At the TASK level, a Ga dangling bond (backed by two As and one O) with Si in place of the Ga near the interface of Al2O3 on Ga-terminated GaAs(001) (0.7 Å into the GaAs from interface 1, the upper cation-terminated (001) face of GaAs against Al2O3) (remark: one site in one model; one charge is only metastable; the same calculation in HSE06 missed its lab check) shows a transition level above valence band of GaAs (0/-1) of 2.44 eV.